Computed values

PET-OMat-S (machine-learned potential) run on ScPd2Ag (No. 123) finished: shear modulus (Hill average) = 51.30 GPa, Young's modulus (Hill average) = 135.6 GPa, elastic constant C11 = 171.0 GPa, elastic constant C12 = 95.18 GPa, elastic constant C13 = 107.4 GPa, elastic constant C33 = 179.0 GPa
PET-OMat-S (machine-learned potential) run on HfIr2In (No. 123) finished: shear modulus (Hill average) = 81.65 GPa, Young's modulus (Hill average) = 215.3 GPa, elastic constant C11 = 281.6 GPa, elastic constant C12 = 153.4 GPa, elastic constant C13 = 149.7 GPa, elastic constant C33 = 308.8 GPa
PET-OMat-S (machine-learned potential) run on LuNa2GaS4 (I-4) finished: shear modulus (Hill average) = 8.17 GPa, Young's modulus (Hill average) = 22.45 GPa, elastic constant C11 = 53.75 GPa, elastic constant C12 = 25.79 GPa, elastic constant C13 = 28.91 GPa, elastic constant C33 = 26.47 GPa
PET-OMat-S (machine-learned potential) run on PtAuIn2 (No. 164) finished: shear modulus (Hill average) = 22.63 GPa, Young's modulus (Hill average) = 61.62 GPa, elastic constant C11 = 83.84 GPa, elastic constant C12 = 58.69 GPa, elastic constant C13 = 53.20 GPa, elastic constant C33 = 211.3 GPa
DFT (PBEsol) run on SrFe2S4 (I4/m) finished: shear modulus (Hill average) = 19.55 GPa, Young's modulus (Hill average) = 49.94 GPa, largest spin moment on one atom = 2.122 μB, Poisson's ratio (Hill average) = 0.277, longitudinal speed of sound in a polycrystal = 3.970 km/s, transverse speed of sound in a polycrystal = 2.204 km/s
MACE-MPA-0 (machine-learned potential) run on CuInSiTe4 (No. 82) finished: shear modulus (Hill average) = 14.17 GPa, Young's modulus (Hill average) = 36.27 GPa, elastic constant C11 = 38.38 GPa, elastic constant C12 = 16.55 GPa, elastic constant C13 = 24.42 GPa, elastic constant C33 = 43.81 GPa
SevenNet-0 (machine-learned potential) run on Ti2PdAl8 (No. 123) finished: shear modulus (Hill average) = 22.06 GPa, Young's modulus (Hill average) = 61.75 GPa, elastic constant C11 = 135.9 GPa, elastic constant C12 = 74.12 GPa, elastic constant C13 = 93.55 GPa, elastic constant C33 = 128.6 GPa
MACE-MPA-0 (machine-learned potential) run on ordered Hf1.5Zr0.5MoN3 (No. 187) finished: shear modulus (Hill average) = 112.3 GPa, Young's modulus (Hill average) = 293.7 GPa, elastic constant C11 = 436.4 GPa, elastic constant C12 = 198.9 GPa, elastic constant C13 = 179.5 GPa, elastic constant C33 = 332.2 GPa
PET-OMat-S (machine-learned potential) run on ScLaNi4 (F-43m) finished: shear modulus (Hill average) = 38.00 GPa, Young's modulus (Hill average) = 102.7 GPa, elastic constant C11 = 155.6 GPa, elastic constant C12 = 94.89 GPa, elastic constant C44 = 44.16 GPa, Poisson's ratio (Hill average) = 0.351
PET-OMat-S (machine-learned potential) run on Ba2Ir2CuRhB4 (No. 21) finished: shear modulus (Hill average) = 47.00 GPa, Young's modulus (Hill average) = 120.1 GPa, Poisson's ratio (Hill average) = 0.278, longitudinal speed of sound in a polycrystal = 4.309 km/s, transverse speed of sound in a polycrystal = 2.391 km/s, elastic Debye temperature = 305.1 K
DFT (PBEsol) run on half-Heusler TiCoAs (No. 216) finished: shear modulus (Hill average) = 97.26 GPa, Young's modulus (Hill average) = 247.3 GPa, elastic constant C11 = 303.1 GPa, elastic constant C12 = 118.6 GPa, elastic constant C44 = 100.8 GPa
PET-OMat-S (machine-learned potential) run on Zr3ScFe2Pd2 (No. 107) (remark: doubtful: it relaxed to a cell whose proportions differ from the given one's by over 8%) finished: shear modulus (Hill average) = 35.95 GPa, Young's modulus (Hill average) = 98.26 GPa, highest zone-centre vibration of the computed cell = 240.4 cm⁻¹, energy of mixing from Zr2FePd and Sc2FePd in the P4/mmm structure = -7.848 meV/atom, Poisson's ratio (Hill average) = 0.366, longitudinal speed of sound in a polycrystal = 4.680 km/s
MACE-MPA-0 (machine-learned potential) run on ordered NaHf1.5Zr0.5N3 (No. 8) finished: shear modulus (Hill average) = 76.40 GPa, Young's modulus (Hill average) = 191.8 GPa, highest zone-centre vibration of the computed cell = 609.0 cm⁻¹, energy of mixing from NaHf2N3 and NaZr2N3 in the P-3m1 structure = 2.411 meV/atom, Poisson's ratio (Hill average) = 0.255, longitudinal speed of sound in a polycrystal = 5.340 km/s
PET-OMat-S (machine-learned potential) run on CoCN2 (No. 166) finished: shear modulus (Hill average) = 51.47 GPa, Young's modulus (Hill average) = 138.9 GPa, elastic constant C11 = 197.3 GPa, elastic constant C12 = 78.56 GPa, elastic constant C13 = 131.7 GPa, elastic constant C33 = 447.4 GPa
PET-OMat-S+D3(BJ) (machine-learned potential) run on BeHg3S4 (I-42m) finished: shear modulus (Hill average) = 22.61 GPa, Young's modulus (Hill average) = 60.84 GPa, elastic constant C11 = 85.42 GPa, elastic constant C12 = 56.82 GPa, elastic constant C13 = 56.21 GPa, elastic constant C33 = 81.51 GPa
SevenNet-l3i5 (machine-learned potential) run on ordered Ba1.5Sr0.5AuO2Br (No. 8) finished: shear modulus (Hill average) = 12.26 GPa, Young's modulus (Hill average) = 33.41 GPa, Poisson's ratio (Hill average) = 0.362, longitudinal speed of sound in a polycrystal = 3.139 km/s, transverse speed of sound in a polycrystal = 1.460 km/s, elastic Debye temperature = 163.4 K
PET-OMat-S (machine-learned potential) run on RuPdNi2Si8 (No. 123) finished: shear modulus (Hill average) = 30.04 GPa, Young's modulus (Hill average) = 84.39 GPa, elastic constant C11 = 170.5 GPa, elastic constant C12 = 133.1 GPa, elastic constant C13 = 136.2 GPa, elastic constant C33 = 175.6 GPa
PET-OMat-S (machine-learned potential) run on ordered Hf0.5Zr1.5TaN3 (No. 187) finished: shear modulus (Hill average) = 150.4 GPa, Young's modulus (Hill average) = 381.2 GPa, elastic constant C11 = 500.5 GPa, elastic constant C12 = 155.0 GPa, elastic constant C13 = 156.8 GPa, elastic constant C33 = 519.8 GPa
PET-OMAD-S (machine-learned potential) run on NbMoSiGe (No. 25) finished: shear modulus (Hill average) = 49.12 GPa, Young's modulus (Hill average) = 134.5 GPa, Poisson's ratio (Hill average) = 0.369, longitudinal speed of sound in a polycrystal = 5.570 km/s, transverse speed of sound in a polycrystal = 2.537 km/s, elastic Debye temperature = 339.6 K
MACE-MPA-0 (machine-learned potential) run on ZrCu2Sn (No. 194) finished: shear modulus (Hill average) = 38.02 GPa, Young's modulus (Hill average) = 103.8 GPa, elastic constant C11 = 176.6 GPa, elastic constant C12 = 135.3 GPa, elastic constant C13 = 77.90 GPa, elastic constant C33 = 214.6 GPa
MACE-MPA-0 (machine-learned potential) run on Ca6Si2SO (No. 12) finished: shear modulus (Hill average) = 22.81 GPa, Young's modulus (Hill average) = 58.75 GPa, highest zone-centre vibration of the computed cell = 304.4 cm⁻¹, Poisson's ratio (Hill average) = 0.288, longitudinal speed of sound in a polycrystal = 5.722 km/s, transverse speed of sound in a polycrystal = 3.124 km/s
DFT (PBEsol) run on Ti6SnSb2 (No. 189) finished: shear modulus (Hill average) = 39.10 GPa, Young's modulus (Hill average) = 106.0 GPa, elastic constant C11 = 179.5 GPa, elastic constant C12 = 117.9 GPa, elastic constant C13 = 93.94 GPa, elastic constant C33 = 145.0 GPa
DFT (PBEsol) run on In2AlP2N (No. 8) finished: shear modulus (Hill average) = 41.47 GPa, Young's modulus (Hill average) = 107.9 GPa, Poisson's ratio (Hill average) = 0.301, Vickers hardness (empirical estimate) = 6.261 GPa, longitudinal speed of sound in a polycrystal = 5.598 km/s, transverse speed of sound in a polycrystal = 2.987 km/s
PET-MAD-S 1.6 (machine-learned potential) run on SrMgLaIn (No. 99) finished: shear modulus (Hill average) = 15.02 GPa, Young's modulus (Hill average) = 38.97 GPa, elastic constant C11 = 40.39 GPa, elastic constant C12 = 28.78 GPa, elastic constant C13 = 26.41 GPa, elastic constant C33 = 44.58 GPa